DFT results

InTi2N MAX phase, under uniaxial strain of +3% in the [0001] direction, other dimensions fixed | PET-OMAD-S (machine-learned potential) | E_strain: 8.470 meV atom⁻¹ | uniaxial stress (tension positive): 6.426 GPa